Computed values

* clean tetragonal W$_2$N(001) with the β-Mo$_2$N structure, ordered monolayer of the carboxylic acid C19H38O2 (R-COOH → RCOO* + ½ H2, R = octadecyl), molecular coverage 5.46 nm⁻², 1 per periodic cell: BEEF-vdW on rev-vdW-DF2 geometries (remark: this kind of calculation missed its lab check; such changes were mostly too negative) work function difference (coated minus uncoated) -1.42 eV
* clean rutile TiO$_2$(110), ordered monolayer of the sulfonic acid C6H6O3S (R-SO3H → RSO3* + H*, R = phenyl, H* on a surface anion), molecular coverage 3.49 nm⁻², 2 per periodic cell: optB88-vdW on rev-vdW-DF2 geometries (remark: this kind of calculation missed its lab check; sensitive to the slab's thickness; such changes were mostly too negative) ΔΦ (vacuum level shift, no band bending) -1.33 eV
* clean Rh(111), ordered monolayer of the carboxylic acid C8H8O2 (R-COOH → RCOO* + ½ H2, R = benzyl), molecular coverage 4.02 nm⁻², 2 per periodic cell: BEEF-vdW on rev-vdW-DF2 geometries (remark: this kind of calculation missed its lab check; such changes were mostly too negative) work function difference (coated minus uncoated) -1.10 eV
* hydroxylated monoclinic ZrO2(-111), with 4.5 bridging OH per nm², ordered monolayer of the aminosilane C10H17NSi (O-H* + R-SiMe2(NMe2) → O-SiMe2R* + HNMe2, R = phenyl), 2.25 molecules per nm², 1 per cell: r²SCAN+rVV10 on rev-vdW-DF2 geometries (remark: this kind of calculation missed its lab check; such changes were mostly too negative) ΔΦ (vacuum level shift, no band bending) -0.46 eV
* clean Ir(111), ordered monolayer of the thiol C6H5F9S (R-SH → RS* + ½ H2, R = 1H,1H,2H,2H-perfluorohexyl), molecular coverage 2.62 nm⁻², 1 per periodic cell: r²SCAN+rVV10 on rev-vdW-DF2 geometries (remark: this kind of calculation missed its lab check; such changes were mostly too negative) work function difference (coated minus uncoated) -0.51 eV
* clean Cu(100), ordered monolayer of the phosphonic acid C6H2F5O3P (R-PO(OH)2 → RPO3H* + ½ H2, R = pentafluorophenyl), molecular coverage 2.63 nm⁻², 1 per periodic cell: optB88-vdW on rev-vdW-DF2 geometries (remark: this kind of calculation missed its lab check; such changes were mostly too negative; noisy by about 0.05 eV) work function difference (coated minus uncoated) -0.12 eV
* clean Pt(111), ordered monolayer of the alcohol C10H5F17O (R-OH → RO* + ½ H2, R = 1H,1H,2H,2H-perfluorodecyl), molecular coverage 3.75 nm⁻², 1 per periodic cell: optB88-vdW on rev-vdW-DF2 geometries (remark: this kind of calculation missed its lab check; such changes were mostly too negative; noisy by about 0.05 eV) work function difference (coated minus uncoated) 0.31 eV
* bare Ag(111), ordered monolayer of the phosphonic acid C12H11O3P (R-PO(OH)2 → RPO3H* + ½ H2, R = biphenyl-4-yl), 3.97 molecules per nm², 2 per cell: rev-vdW-DF2 (remark: this kind of calculation missed its lab check; such changes were mostly too negative) work function difference (coated minus uncoated) -0.66 eV